According to r2SCAN+rVV10//rev-vdW-DF2, the elementary step CH2N* → HCN* + H* on the Ru/Si-terminated (110) surface of RuSi in the CsCl structure type (remark: the same calculation in rev-vdW-DF2 missed its lab check) has an activation barrier from the adsorbed reactant of 1.56 eV.
At the r2SCAN+rVV10//rev-vdW-DF2 level, RhCl(PF3)* → Rh(PF3)* + Cl* on Al/Rh-terminated RhAl(110) (remark: the same calculation in rev-vdW-DF2 missed its lab check; the saddle has no imaginary mode on a rigid slab) shows an activation barrier from the adsorbed reactant of 0.40 eV.
At the optB88-vdW//rev-vdW-DF2 level, the surface reaction CHOH_ads → COH_ads + H_ads on NiSi(111), Ni/Si termination (remark: the same calculation in rev-vdW-DF2 missed its lab check) shows an activation barrier from the adsorbed reactant of 1.00 eV.
At the optB88-vdW//rev-vdW-DF2 level, AlH2(N(CH3)3)* → AlH2* + N(CH3)3* on the Al-terminated Al3Ti(110) surface (remark: the same calculation in rev-vdW-DF2 missed its lab check) shows an activation barrier from the adsorbed reactant of 0.55 eV.
According to rev-vdW-DF2, Ta(NH2)(HF)F* decomposition to Ta(NH2)F* and HF* over the N-terminated (10-11) facet of epsilon-TaN (remark: this method missed its lab check; freeing the products takes more than this barrier; a reactant or product has no intact minimum) has an activation barrier from the adsorbed reactant of 0.04 eV.
At the rev-vdW-DF2 level, the reaction [CH3][N]1[SiH]2[N]([CH3])[C]12[CH3]* → cyclo[C(CH3)(NCH3)N(CH3)SiH]* on Ir(111) (remark: this method missed its lab check; a pose with a barely broken bond is lower; it probably has a faster way to split; further bonds break past the saddle; the top lies below the separated reactants or products) shows an activation barrier from the adsorbed reactant of 0.36 eV.
At the r2SCAN+rVV10//rev-vdW-DF2 level, the elementary step *CH3NCCH2 → *CH3NCCH + *H over Sc/Si-terminated ScSi(010) (lattice parameters ordered c < a < b) (remark: the same calculation in rev-vdW-DF2 missed its lab check) shows an activation barrier from the adsorbed reactant of 0.90 eV and an energy of the transition state relative to the gas-phase reactant of -2.02 eV.
At the rev-vdW-DF2 level, the reaction CH2CO* → CHCO* + H* on Ru(10-15) (remark: this method missed its lab check) shows an activation barrier from the adsorbed reactant of 0.44 eV and an energy of the transition state relative to the gas-phase reactant of -1.94 eV.
At the r2SCAN+rVV10//rev-vdW-DF2 level, the reaction CH3CO* → CH3C* + O* on Rh(211) (remark: the same calculation in rev-vdW-DF2 missed its lab check; the slab's lower magnetic state isn't used) shows an activation barrier from the adsorbed reactant of 0.79 eV.
At the rev-vdW-DF2 level, Hf(NH)Br2* → HfBr2* + NH* on Hf/N-terminated HfN(100) (remark: this method missed its lab check; the program warned about an electronic state) shows an activation barrier from the adsorbed reactant of 2.12 eV.
At the optB88-vdW//rev-vdW-DF2 level, *MoOBr → *MoBr + *O on Mo3Si(110) (Si-terminated) (remark: the same calculation in rev-vdW-DF2 missed its lab check) shows an activation barrier from the adsorbed reactant of 0.86 eV.
At the optB88-vdW//rev-vdW-DF2 level, the formation of CH2CHC* and an adsorbed hydrogen atom from CH3CHC* on silicon-terminated C49-type TiSi2(021) (Miller indices for a < c < b) (remark: the same calculation in rev-vdW-DF2 missed its lab check) shows an activation barrier from the adsorbed reactant of 0.94 eV.
At the optB88-vdW//rev-vdW-DF2 level, BH3* → BH2* + H* on Mo(110) already carrying 7.1 × 10¹⁴ F adatoms/cm² (1.12 nm² cell) (remark: the same calculation in rev-vdW-DF2 missed its lab check on clean surfaces' barriers; the layer rearranges into a higher form than its reference, and a lower one may exist) shows an activation barrier from the adsorbed reactant of 0.34 eV, a reverse activation barrier from the separately adsorbed products of 0.37 eV and an energy of the transition state less that on the clean surface, both relative to the gas of 0.59 eV.
According to r2SCAN+rVV10//rev-vdW-DF2, Mo(PF3)2* → Mo(PF3)* + PF3* on Si-terminated tetragonal MoSi2(112) (remark: the same calculation in rev-vdW-DF2 missed its lab check) has an activation barrier from the adsorbed reactant of 1.60 eV.
According to RPBE//rev-vdW-DF2, the reaction Ni(tmeda)Cl2* → Ni(CH3N(CH3)CH2CHN(CH3)CH3)Cl2* + H* on Ni-terminated δ-Ni2Si(100) (axes b < a < c) (tmeda: tetramethylethylenediamine) (remark: may be bound too weakly, as this method favours another spin) has an activation barrier from the adsorbed reactant of 1.00 eV and an energy of the transition state relative to the gas-phase reactant of 0.12 eV.
At the optB88-vdW//rev-vdW-DF2 level, the reaction CH3C(N)NCH(CH)CH2* → CH3C(N)N* + CH2CHCH* on Al/Co-terminated CoAl(110) (remark: the same calculation in rev-vdW-DF2 missed its lab check) shows an activation barrier from the adsorbed reactant of 0.59 eV.
According to RPBE//rev-vdW-DF2, TiN(100), N/Ti-terminated: CH* → C* + H* has an activation barrier from the adsorbed reactant of 1.51 eV.
According to rev-vdW-DF2, the elementary step AlH2I* + * → AlH2* + I* on Cu(111) (remark: this method missed its lab check) has an activation barrier from the adsorbed reactant of 0.06 eV and an energy of the transition state relative to the gas-phase reactant of -1.91 eV.
At the RPBE//rev-vdW-DF2 level, the reaction AlHI2* → AlHI* + I* on Al/Ir-terminated IrAl(110) (remark: a bond is so stretched that an adsorbate may be little more than its pieces; the barrier may be too low, as DFT didn't follow the whole path) shows an activation barrier from the adsorbed reactant of 0.55 eV.
According to rev-vdW-DF2, the reaction MoONCl2* → MoONCl* + Cl* on Mo/N-terminated β-Mo2N(001) (remark: this method missed its lab check) has an activation barrier from the adsorbed reactant of 0.15 eV.
At the r2SCAN+rVV10//rev-vdW-DF2 level, AlH2F_ad → AlH2_ad + F_ad on Al-terminated γ-TiAl (110) (remark: the same calculation in rev-vdW-DF2 missed its lab check; a bond is so stretched that an adsorbate may be little more than its pieces; the slab's lower magnetic state isn't used) shows an activation barrier from the adsorbed reactant of 0.68 eV.
According to RPBE//rev-vdW-DF2, the reaction Si2H6* → SiH3SiH2* + H* on Si-terminated NbSi2(10-12) (remark: it probably has a faster way to split) has an activation barrier from the adsorbed reactant of 0.01 eV and an energy of the transition state relative to the gas-phase reactant of -0.13 eV.
At the rev-vdW-DF2 level, the reaction AlH3(N(CH3)3)* → AlH3* + N(CH3)3* on Al/Ni-terminated NiAl(110) precovered with 1.8 (Cp) per nm² (1.64 nm² cell) (remark: this method missed its lab check on clean surfaces' barriers; only an estimate, as no saddle converged) shows an activation barrier from the adsorbed reactant of 0.87 eV and an energy of the transition state relative to the gas-phase reactant of -0.98 eV.
According to rev-vdW-DF2, *CH3CH2CHC → *CH3CHCHC + *H on RuAl(100) (Al-terminated) (remark: this method missed its lab check) has an activation barrier from the adsorbed reactant of 1.04 eV.
According to RPBE//rev-vdW-DF2, the surface reaction SiI3N(C(CH3)(NCH3))(CH3)(ads) → Me-amd(ads) + SiI3(ads) on RhSi(011) (MnP structure, Si termination, b < a < c) (Me-amd: N,N'-dimethylacetamidinate) (remark: a lower, chelated state may have been missed; only an estimate, as no saddle converged; a reactant or product has no intact minimum; further bonds break past the saddle; the reactant is unbound in this method, so this means little) has an activation barrier from the adsorbed reactant of 0.68 eV.
According to r2SCAN+rVV10//rev-vdW-DF2, the reaction cyclo[C(CH2CH3)CH2CH2CHCH]* → EtCpH* + H* on Ni(111) (EtCpH: 1-ethylcyclopentadiene) (remark: the same calculation in rev-vdW-DF2 missed its lab check) has an activation barrier from the adsorbed reactant of 0.40 eV.
According to RPBE//rev-vdW-DF2, Co(CH2CCH2)* → Co* + CH2CCH2* on the Co(0001) surface (remark: the program warned about an electronic state) has an activation barrier from the adsorbed reactant of 0.34 eV.
According to rev-vdW-DF2, *SiHCl → *SiH + *Cl on TaSi2(10-12) (Si-terminated) (remark: this method missed its lab check) has an activation barrier from the adsorbed reactant of 0.67 eV.